Computed values

[DD-RSH-CAM] antimonselite (diantimony triselenide), lithium interstitial defect (Li_i): closest lithium–selenium distance, charge state +1 = 2.46 Å
[HSE06] rock-salt PbSe [Fm-3m], Li on Pb's site: closest lithium–selenium distance, charge state -1 = 2.94 Å, off-center displacement of Li (charge state -1) = 0.05 Å